When the (110) facet of TiV$_{4}$Pt$_{5}$ (space group No. 123) (5.7 Å thick) is calculated with r2SCAN meta-GGA, the avg. NN distance r$_{NN}$ is 2.674 Å, the slab thickness d between the centres of the outermost atoms is 4.454 Å and the closest atom–atom distance is 2.615 Å.

We ran DFT-LDA on Ge$_{\mathrm{Bi}}$ (6-fold site) in Bi$_{2}$Se$_{2}$ClI (space group No. 156) (1/8 substitution) (remark: doubtful: the moment doesn't fit the electron count, so bands are partly filled on this k-mesh) and found that its total magnetic moment per cell is 0.785 μ_B and its largest atomic spin magnetic moment is 0.161 μ_B.

We ran r2SCAN meta-GGA on the (001) facet of YFeF$_{6}$ (space group No. 225) (12.3 Å thick) and found that its largest atomic spin magnetic moment is 4.198 μ_B.

We ran mBEEF on neutral V$_{\mathrm{Te}}$ (site 1 of 2) in La$_{8}$SbP$_{3}$Te$_{4}$ (space group No. 166) (supercell size: 32 atoms) and found that its density of states N(E) averaged over approximately E$_{F}$ ± 0.4 eV is 0.499 states/eV per atom.

We ran r2SCAN meta-GGA on a neutral Si-on-Cu antisite in ZrNbCu2Si4 (space group P4mm) (32-atom cell) and found that its density of states N(E) averaged over approximately E$_{F}$ ± 0.4 eV is 0.245 states/eV per atom.

We ran HSE06 hybrid DFT on Si$_{\mathrm{O}}$ (next to 1 Ni) in Ba$_{3}$NiO$_{4}$ (space group No. 167) (6.25% Si doping) and found that its computed maximum gap around the Fermi energy is 1.363 eV, its computed E$_{LUMO}$ − E$_{HOMO}$ is 1.363 eV, its total magnetic moment per cell is 8 μ_B and its largest atomic spin magnetic moment is 1.539 μ_B.

When Ba$_{3}$Y$_{2}$O$_{6}$ (space group No. 139) is calculated with r2SCAN meta-GGA, the computed bandgap energy is 2.98 eV.

We ran DFT (PBEsol) on MgAgCl3 (space group P-31m) and found that its electron effective mass is 0.42 m₀.

When a neutral Al vacancy (site 3 of 3) in Sr2Zn3InAl4 (space group P-4m2) (30-atom cell, from the pure elements) is calculated with DFT (PBEsol), the E$_{f}$ is 0.73 eV.

We ran DFT (PBEsol) on Nb$_{4}$Cu$_{8}$AlGa$_{3}$ (space group No. 139) and found that its density of states N(E) averaged over approximately E$_{F}$ ± 0.4 eV is 0.513 states/eV per atom and its mixing enthalpy with respect to P4/mmm NbCu$_{2}$Al and P4/mmm NbCu$_{2}$Ga is -1.207 meV atom⁻¹.

When neutral V$_{\mathrm{Al}}$ in MnAu$_{2}$Al (space group No. 194) (32-atom supercell, elemental reference states) is calculated with r2SCAN meta-GGA (remark: doubtful), the E$_{f}$ is 1.49 eV.

We ran r2SCAN meta-GGA on Zn$_{\mathrm{Al}}$ in CoGa$_{4}$Al (space group No. 140) (1/4 substitution) and found that its cell length a is 6.212 Å, its cell parameter along the c axis is 9.481 Å, its mean distance between the dopant and its 2 nearest neighbours is 2.415 Å and its relative change in volume per atom is -0.624 %.

We ran r2SCAN+D3(BJ) on an atomically thin sheet of BiSeBr (space group No. 186) (N = 3 layers) (remark: doubtful) and found that its E$_{vac}$ − E$_{VBM}$ is 6.76 eV.

When neutral Sn$_{\mathrm{Ge}}$ (site 5 of 9) in Sn$_{3}$Ge$_{9}$Si$_{2}$ (space group No. 1) (28-atom supercell, elemental reference states) is calculated with HSE06 hybrid DFT (remark: doubtful: it includes the strain energy of another functional's geometry), the E$_{f}$ is 0.22 eV.

We ran r2SCAN meta-GGA on a thin (001)-oriented layer of Ti$_{2}$MoGe$_{2}$Si$_{4}$ (roughly 13 angstroms thick, using the ordered phase's crystallographic axes, outermost silicon atoms replaced by platinum) and found that its WF is 4.74 eV.

We ran optB88-vdW on the (001) facet of PtNi$_{2}$ (space group No. 63) (9.2 Å thick) and found that its WF is 5.01 eV.